compound	case	theory	remark	result
hydroxylated (101) surface of α-cristobalite SiO2, 4.9 OH nm⁻², all single silanols	reaction O-InMe2* + O3 → O-InMe(OOOMe)* (oxidant's insertion; following O-H* + InMe3 → O-InMe2* + CH4; the grafted In is bonded to one O and one OH of the surface), surface cell area 1.63 nm²	rev-vdW-DF2//r²SCAN+rVV10	not checked against measurements; the surface has already gained unpaired spins	energy of adsorption before reaction, with negative values for bound states -0.25 eV
slab of Si(111) whose top-layer atoms are each capped with one H	etch step (*Si)SiH2(OH) + HCl(g) → *SiH + SiH2Cl(OH)(g) (HCl breaking the last Si-Si back bond), 1.15 nm² supercell	r²SCAN+rVV10	not checked against measurements	energy change on adsorption of the intact reactant (negative if bound) -0.32 eV; overall reaction energy (isolated reactants to isolated products) -0.80 eV; reaction energy ΔEr (free reactants to adsorbed products, desorption excluded) -1.03 eV; energy required to desorb the volatile reaction product 0.23 eV